tetragonal ScHfZnIn (#99) was studied in WC, where its D(E) averaged from about 0.2 eV below to about 0.2 eV above E<sub>F</sub> equals 0.755 states/eV per atom and its mean Fermi speed equals 2.446 10⁵ m/s.